## Zr4Nb2C3N3 [P-3m1], P substituting for C (next to 6 Zr), 16.7% P
GGA-PBEsol results
near-Fermi-level density of states (DOS, window half-width ≈ 0.4 eV): 0.320 states/eV per atom

## WMoN2 [Pmm2]
LDA+SOC results
near-Fermi-level density of states (DOS, window half-width ≈ 0.4 eV): 0.542 states/eV per atom

## ordered Hf$_{0.4}$Zr$_{0.4}$Ti$_{0.2}$N [R$\bar{3}$m]
GGA-PBE results
near-Fermi-level density of states (DOS, window half-width ≈ 0.4 eV): 0.339 states/eV per atom

## α-WB [I41/amd], Ta substituting for W, 5% Ta
GGA-PBE results
near-Fermi-level density of states (DOS, window half-width ≈ 0.4 eV): 0.300 states/eV per atom

## palladium silicide Pd$_{2}$Si [P31m]
RPBE results
near-Fermi-level density of states (DOS, window half-width ≈ 0.4 eV): 0.209 states/eV per atom

## Sn$_{6}$C$_{5}$Ge [P3m1], nitrogen incorporated on the carbon sublattice (NC) (site 5 of 5), 1 out of 15
r²SCAN+rVV10 results
near-Fermi-level density of states (DOS, window half-width ≈ 0.4 eV): 0.214 states/eV per atom

## ZnSiPAs [R3m]
DFT-LDA results
near-Fermi-level density of states (DOS, window half-width ≈ 0.4 eV): 0.086 states/eV per atom

## HfPtSe$_{3}$Te [Pm], iodine incorporated on the selenium sublattice (ISe) (site 1 of 3), doped with 16.7% iodine
DFT-LDA results
near-Fermi-level density of states (DOS, window half-width ≈ 0.4 eV): 0.430 states/eV per atom

## FeCuCo$_{2}$Mn$_{2}$Ni$_{2}$ [P4mm]
r²SCAN results
remark: doubtful
near-Fermi-level density of states (DOS, window half-width ≈ 0.4 eV): 0.582 states/eV per atom
spin polarization ratio near the Fermi energy: -45.46 %

## TiTaCN [R3m], neutral C interstitial, 28-atom cell
r²SCAN+SOC results
near-Fermi-level density of states (DOS, window half-width ≈ 0.4 eV): 0.327 states/eV per atom

## NbW3S7Se [Pm], neutral S vacancy (site 1 of 7), 24-atom cell
GFN1-xTB (tight binding) results
near-Fermi-level density of states (DOS, window half-width ≈ 0.4 eV): 0.217 states/eV per atom

## half-Heusler MgCuSb
LAK results
near-Fermi-level density of states (DOS, window half-width ≈ 0.4 eV): 0.113 states/eV per atom

## NbReSi [P31m], Al substituting for Si (6-fold site), 1 in 9
GGA-PBE results
near-Fermi-level density of states (DOS, window half-width ≈ 0.4 eV): 0.545 states/eV per atom

## iron nitride Fe$_{4}$N [Pm$\bar{3}$m], oxygen incorporated on the nitrogen sublattice (ON), doped with 25% oxygen
r²SCAN results
near-Fermi-level density of states (DOS, window half-width ≈ 0.4 eV): 0.685 states/eV per atom
spin polarization ratio near the Fermi energy: -79.26 %
total magnetization of the cell: 43.21 μB
max. atomic spin moment m$_{s}$: 3.038 μB

## ordered Hf$_{0.5}$Ti$_{0.5}$Si$_{2}$ [F222]
RPBE results
near-Fermi-level density of states (DOS, window half-width ≈ 0.4 eV): 0.346 states/eV per atom

## titanium tin selenide TiSnSe [P3m1]
GGA-PBE results
near-Fermi-level density of states (DOS, window half-width ≈ 0.4 eV): 0.621 states/eV per atom

## FePtNi intermetallic [P1]
r²SCAN results
near-Fermi-level density of states (DOS, window half-width ≈ 0.4 eV): 0.762 states/eV per atom
spin polarization ratio near the Fermi energy: -60.48 %
max. atomic spin moment m$_{s}$: 3.233 μB

## Mg2AgZn [Fm-3m], neutral Zn-on-Mg antisite, 32-atom cell
r²SCAN results
near-Fermi-level density of states (DOS, window half-width ≈ 0.4 eV): 0.248 states/eV per atom

## NbWSe$_{2}$Te$_{2}$ [P3m1], arsenic incorporated on the selenium sublattice (AsSe) (next to 3 Nb), doped with 12.5% arsenic
DFT-LDA results
remark: doubtful: the average over energy may be far from the value at the Fermi level itself, and can even change the other way
near-Fermi-level density of states (DOS, window half-width ≈ 0.4 eV): 0.470 states/eV per atom

## ordered Sn$_{0.5}$Si$_{1.5}$GeC [Pmm2], bismuth incorporated on the germanium sublattice (BiGe) (2-fold site), +3% biaxial strain in the (001) plane (indexed on the ordered cell), 25% Bi doping
r²SCAN results
near-Fermi-level density of states (DOS, window half-width ≈ 0.4 eV): 0.196 states/eV per atom

## HfPtSe2Te2 [P3m1]
DFT-LDA results
near-Fermi-level density of states (DOS, window half-width ≈ 0.4 eV): 0.223 states/eV per atom

## PdCuSi$_{2}$Ge$_{2}$ [R3m], antimony incorporated on the silicon sublattice (SbSi) (10-fold site), 1 out of 8
r²SCAN results
near-Fermi-level density of states (DOS, window half-width ≈ 0.4 eV): 0.327 states/eV per atom

## lanthanum scandium hydride LaScH$_{4}$ [R$\bar{3}$m]
GGA-PBE results
near-Fermi-level density of states (DOS, window half-width ≈ 0.4 eV): 0.310 states/eV per atom

## Pt2Si3 [P63/mmc], neutral Si-on-Pt antisite, 30-atom cell
GGA-PBE results
near-Fermi-level density of states (DOS, window half-width ≈ 0.4 eV): 0.302 states/eV per atom

## AlVRe$_{2}$ intermetallic [F$\bar{4}$3m]
DFT-LDA results
near-Fermi-level density of states (DOS, window half-width ≈ 0.4 eV): 0.899 states/eV per atom
enthalpy of mixing ΔH$_{mix}$ from the Fm$\bar{3}$m end members AlRe$_{3}$ and AlV$_{3}$: -99.92 meV/atom

## ordered ZrS$_{1.5}$Se$_{0.5}$ [P3m1]
GFN1-xTB (tight binding) results
remark: doubtful: it relaxed to a cell whose proportions differ from the given one's by over 8%
near-Fermi-level density of states (DOS, window half-width ≈ 0.4 eV): 0.571 states/eV per atom

## face-centered cubic Pb
r²SCAN results
remark: doubtful
near-Fermi-level density of states (DOS, window half-width ≈ 0.4 eV): 0.465 states/eV per atom

## In$_{4}$NPAs$_{2}$ [P1], sulfur incorporated on the nitrogen sublattice (SN), 1 out of 4
r²SCAN results
remark: doubtful: the average over energy may be far from the value at the Fermi level itself, and can even change the other way
near-Fermi-level density of states (DOS, window half-width ≈ 0.4 eV): 0.079 states/eV per atom

## ordered Hf$_{0.5}$Ti$_{0.5}$WO$_{4}$ [P2/m]
GGA-PBEsol results
near-Fermi-level density of states (DOS, window half-width ≈ 0.4 eV): 0.525 states/eV per atom

## Ti$_{3}$Nb$_{2}$C$_{2}$N$_{3}$ [R3m]
revTPSS results
near-Fermi-level density of states (DOS, window half-width ≈ 0.4 eV): 0.386 states/eV per atom

## ordered MgAl$_{0.5}$In$_{0.5}$ [P2/m], neutral aluminum-on-magnesium antisite defect (AlMg) (next to 4 Al, 2 In and 6 Mg), 32-atom simulation cell
DFT-LDA results
near-Fermi-level density of states (DOS, window half-width ≈ 0.4 eV): 0.397 states/eV per atom

## ordered W$_{0.5}$Mo$_{0.5}$GeSi [Cmmm], neutral tungsten vacancy (VW), 36-atom simulation cell
GGA-PBE results
near-Fermi-level density of states (DOS, window half-width ≈ 0.4 eV): 0.171 states/eV per atom